Simulation summary

I replacing Se (ISe) (site 2 of 2) in Y6Ge2SbSe3 in P-1 (1 in 12) was studied in r2SCAN meta-GGA, where its substitution energy equals 1.89 eV. Within TM, O replacing N (ON) (site 2 of 3) in Hf4Zr2CN5 in C2/m (1 in 15) (remark: doubtful: it includes the strain energy of another functional's geometry) is found to have a substitution energy of -1.39 eV. Nb replacing Ti (NbTi) in Ti2WAl in Fm-3m (1 in 16) was studied in HSE06 hybrid DFT, where its substitution energy equals 0.01 eV. Within MACE-MPA-0 (machine-learned potential), Os replacing Ru (OsRu) in EuRu2P2 in I4/mmm (1 in 10) is found to have a substitution energy of 0.67 eV. Pb replacing Tl (PbTl) (site 1 of 2) in RbLaTl2I6 in R3 (1 in 6) was studied in rMS-RPBEl (remark: doubtful: it includes the strain energy of another functional's geometry), where its substitution energy equals 1.95 eV. Fe substituting for Ni in CoNi2Sn4 in R-3m (1 in 8) was studied in r2SCAN meta-GGA (remark: doubtful), where its substitution energy equals 0.63 eV. Pb replacing Tl (PbTl) in Na2AgTlF6 in R3 (1 in 4) was studied in r2SCAN meta-GGA (remark: doubtful), where its substitution energy equals -0.76 eV. Within r2SCAN meta-GGA, Bi replacing Sb (BiSb) in Al2AsSb in R-3m (1 in 13) is found to have a substitution energy of 0.34 eV. Within HSE06 hybrid DFT, N replacing S (NS) in Ta14AuS2 in R-3 (1 in 4) is found to have a substitution energy of 0.96 eV. Within SevenNet-l3i5 (machine-learned potential), Cd replacing Ga (Cd_Ga) (site 2 of 2) in VFe4Ga3 in I4/mmm (1 in 15) is found to have a substitution energy of 1.63 eV. Within HSE06 hybrid DFT, Cr substituting for Pb (6-fold site) in Pb3O4 in P42/mbc (1 in 12) is found to have a substitution energy of -2.78 eV. Pb replacing Ti (PbTi) in LiNbO3-type ZnTiO3 in R3c (1 in 8) was studied in rev-vdW-DF2 (remark: doubtful: it includes the strain energy of another functional's geometry), where its substitution energy equals 7.30 eV.